First-principles data

With r2SCAN+U, we obtain for Be2CrF7 (P63/mmc) a ρ_calc of 2.27 g/cm³ and an E_hull (compound itself excluded from the hull) of 30 meV per atom.

With r2SCAN+U, we obtain for K2CuMnF6 (Cmc21) a magnetic moment of 0.40 Bohr magnetons per atom.

With GGA-PBE, we obtain for Ti3Fe3SiAs2 (P-62m) a mean atomic volume of 13.6 Å³/atom.

Calculations on Tl2OCl3 (P-3m1) with vdW-DF3-opt2 yield a calculated electronic band gap of 0.00 eV.

Calculations on double perovskite Cs2NaScF6 with r2SCAN meta-GGA yield a r2SCAN electronic dielectric constant of 2.30.

Calculations on Y2FeCrO6 (P21/c) with r2SCAN+U yield an E_f of -3.04 eV/atom.

With r2SCAN meta-GGA, we obtain for monoclinic NaOH (P21/m) a magnetic moment of 0.00 Bohr magnetons per atom.

Calculations on PbB2O3F2 (P21) with r2SCAN+rVV10 yield a magnetic moment of 0.00 Bohr magnetons per atom.

With GGA-PBE, we obtain for AuZn (P213) a ρ_calc of 13.24 g/cm³, an E_coh of 2.30 eV/atom and a DOS at E_F of 0.30 per eV per atom.

Calculations on BaSr2TeO6 (R3) with HSEsol yield a calculated electronic band gap of 5.36 eV. In experiments on BaSr2TeO6 (phase not stated), the optical gap is 5.17 eV (powder, doped with Dy3+, x = 0.08, diffuse reflectance Tauc plot).

Calculations on CuMo2O7 (P21) with r2SCAN meta-GGA yield an E_f of -1.72 eV/atom.

Calculations on KFeCl4 (C2) with r2SCAN+U+rVV10 yield a calculated lowest direct bandgap of 2.64 eV.

With r2SCAN+rVV10, we obtain for K2AgAuCl6 (C2/m) an E_f of -1.29 eV/atom.

Calculations on Tl2CdHfO4 (P2/m) with HSE06+D3 yield a calculated electronic band gap of 1.21 eV.

Calculations on Y3SbSe6 (P21/m) with HSE06 hybrid DFT yield a calculated lowest direct bandgap of 1.93 eV.

Calculations on K2NiMnO4 (I-4) with r2SCAN meta-GGA yield a maximum local magnetic moment of 2.65 μB, a saturation magnetization of 0.10 T and a magnitude of the spin polarization at the Fermi level of 100 %.

Calculations on NiMn2S3 (P63/mcm) with r2SCAN meta-GGA yield a magnetic moment of 0.00 Bohr magnetons per atom.

With r2SCAN meta-GGA, we obtain for NaCu3TiS4 (P-43m) a ρ_calc of 3.65 g/cm³, an E_hull (compound itself excluded from the hull) of -14 meV per atom and an E_coh of 4.19 eV/atom.

With GGA-PBE, we obtain for La3Os2Cu2Br2 (P3m1) a ρ_calc of 7.05 g/cm³, an E_hull (compound itself excluded from the hull) of 61 meV per atom, an E_coh of 5.07 eV/atom and a DOS at E_F of 0.94 per eV per atom.

With r2SCAN meta-GGA, we obtain for Co8Ge (I4/mmm) a magnetic moment of 1.58 Bohr magnetons per atom.

With PBEsol+DMFT at 600 K with a fixed double counting, paramagnetic, we obtain for Fe3O4 (Imma) (double counting: fixed, kelvin: 600) a largest long-lived local moment along one axis in paramagnetic DMFT of 4.0 μB and a largest equal-time local moment along one axis in DMFT of 4.08 μB.

With r2SCAN meta-GGA, we obtain for Cu2MoO5 (Cm) a maximum local magnetic moment of 0.60 μB and a saturation magnetization of 0.00 T.

With r2SCAN meta-GGA, we obtain for Cr3ReN (P4/mmm) a ρ_calc of 10.32 g/cm³, an E_hull (compound itself excluded from the hull) of 82 meV per atom, an E_coh of 4.82 eV/atom and a DOS at E_F of 0.44 per eV per atom.

Calculations on KNaO (P4/nmm) with r2SCAN meta-GGA yield a mean atomic volume of 16.2 Å³/atom.

Calculations on Mn2PI (P-3m1) with r2SCAN+rVV10 yield a magnetic moment of 0.00 Bohr magnetons per atom.

Calculations on Li4BeTeI4 (P3m1) with r2SCAN meta-GGA yield a mean atomic volume of 26.1 Å³/atom.

Calculations on NaPt2Al (P63/mmc) with r2SCAN meta-GGA yield a magnetic moment of 0.00 Bohr magnetons per atom.

With G0W0@HSE06, we obtain for NaVF3 (R3c) (start: HSE06) a HSE06+G0W0 band gap of 5.81 eV, a smallest same-spin direct gap from G0W0 on top of HSE06 of 5.85 eV, a spin splitting of the conduction band edge (HSE06+G0W0) of 0.00 eV and a VBM spin splitting (G0W0, HSE06 starting point) of 0.00 eV.

Calculations on BaZnF4 (Cmc21) with r2SCAN0 yield a magnetic moment of 0.00 Bohr magnetons per atom.

Calculations on NaFeSe2 (Pna21) with r2SCAN meta-GGA yield a mean atomic volume of 26.5 Å³/atom.

Calculations on Ti15Ga2Sn3 (R3m) with GGA-PBE yield an E_f of -0.29 eV/atom.

Calculations on VOF (P21/c) with GGA-PBE yield a maximum local magnetic moment of 1.63 μB, a saturation magnetization of 0.71 T, a magnitude of the spin polarization at the Fermi level of 100 % and an energy change from FM to the most stable non-FM ordering of 12 meV per magnetic atom.